Calculated properties

Y6ScGaN8 (space group C2/m) (under uniaxial strain of -1.5% in the [010] direction) was studied in DFT-PBEsol, where its cell length a equals 21.94 Å, its cell parameter along the b axis equals 3.297 Å, its unit-cell edge length c equals 5.893 Å, its density equals 5.957 g/cm^3, its mean nearest-neighbour (NN) spacing equals 2.319 Å and its shortest center-to-vertex distance in the N coordination polyhedron equals 2.213 Å. Within rev-vdW-DF2, Sn5Zn3O8 (space group P4mm) is found to have a cell length a of 3.898 Å, a unit-cell edge length c of 18.19 Å, a density of 5.511 g/cm^3 and a mean nearest-neighbour (NN) spacing of 2.148 Å. SmY2O4Cl (space group P4/mmm) (at 3 gigapascals) was studied in DFT-PBE, where its cell length a equals 3.898 Å, its unit-cell edge length c equals 8.825 Å, its density equals 5.296 g/cm^3, its mean nearest-neighbour (NN) spacing equals 2.346 Å and its ⟨d_NN⟩ (Sm site, 8-fold coordination) equals 2.422 Å. Within DFT-PBE, ZrTi3O8 (space group P-4m2) (biaxially strained by -2.4% in the (001) plane) is found to have a cell length a of 3.768 Å, a unit-cell edge length c of 10.35 Å, a density of 4.100 g/cm^3, a mean nearest-neighbour (NN) spacing of 1.953 Å, a shortest center-to-vertex distance in the Zr coordination polyhedron of 2.004 Å and a distance from zirconium to the furthest atom in its first coordination sphere of 2.248 Å.